First-principles data

## orthorhombic USnS3 (uranium tin sulfide) (Pnma)
r2SCAN+rVV10 results
formation enthalpy: -1.2 eV/atom

## tetragonal ScZrBi intermetallic (P4/nmm)
r2SCAN results
formation enthalpy: -0.6 eV/atom

## Ba4NiOs2O12 (R-3m)
r2SCAN+U results
formation enthalpy: -2.2 eV/atom

## orthorhombic YFe4B2 (yttrium iron boride) (Cmmm)
r2SCAN results
formation enthalpy: -0.2 eV/atom

## rhombohedral Na5Ce3S8 (sodium cerium sulfide) (R-3m)
r2SCAN results
formation enthalpy: -1.9 eV/atom

## hexagonal Ti3Ni3Ge2Si (P-62m)
r2SCAN results
formation enthalpy: -0.7 eV/atom

## monoclinic TiNbTe4 (titanium niobium telluride) (C2/m)
r2SCAN+rVV10 results
formation enthalpy: -0.7 eV/atom

## In3Ga2Bi4 (C2/m)
r2SCAN+rVV10 results
formation enthalpy: 0.1 eV/atom